When the NH3/monoclinic HfO2(001) adsorption system, bare surface (coverage 0.95 per nm², intact) is calculated with r2SCAN+rVV10 (remark: the surface is metastable, as it has a lower form), the shortest bond from adsorbate N to surface Hf is 2.35 Å, the shortest N-H···O hydrogen bond length, from adsorbate H to acceptor O is 2.12 Å and the largest N-H bond length change upon adsorption is 0.011 Å.